DFT results

crystal & space group & system & method & remark & ⁹¹Zr anisotropic hyperfine coupling constant b (A∥ = a + 2b) [MHz] \\
\hline
monoclinic ZrO2 & - & pair made of a silicon dopant on a zirconium site and an yttrium dopant on a zirconium site (Si(Zr)–Y(Zr)), charge 0, spin 1/2, about C1 symmetry, nucleus: Zr with 7 O at 2.03 to 2.28 Å, 4.24 Å from the atom with the most spin & DD-PBE0 on HSE06 geometries & a lower, rearranged state exists; the isotropic part lacks core polarization & -6.02 \\
ordered Hf0.5Zr0.5O2 & Pc, monoclinic & pair made of a lanthanum dopant on a hafnium site and a hydrogen interstitial defect (La(Hf)–H(i)), polar orthorhombic phase, Hf and Zr in alternate (001) planes, charge -1, spin 1/2, about C1 symmetry, nucleus: Zr with 7 O at 2.03 to 2.30 Å, 3.53 Å from the atom with the most spin & r2SCAN on HSE06 geometries & hardly checked against measurements for such a metal; this charge is never the stable one; the orbital term is left out, and may be large; the isotropic part lacks core polarization; in a test radical the isotropic part was over 25% off the all-electron value & -0.66 \\